Calculated properties

PbTiO₃ (R3m), on the lattice of PbHfO3 by DFT (PBEsol) -> lowest optical phonon at the zone centre (negative if imaginary) 65.53 cm⁻¹, mean electronic relative permittivity 6.449, long-wavelength refractive index (mean over directions) 2.539, birefringence (extraordinary less ordinary index) -0.336 [experimental value: unstrained PbTiO3 (P4mm): electronic permittivity = 6.25, refractive index = 2.6977 (at 589 nm)]